Calculated properties

We ran HSEsol on Y4Ni3RuGa in Cm (remark: doubtful: it includes the strain energy of another functional's geometry) and found that its energy of mixing from Y4Ni4Ga and Y4Ru4Ga in the C2/m structure is -20.11 meV/atom.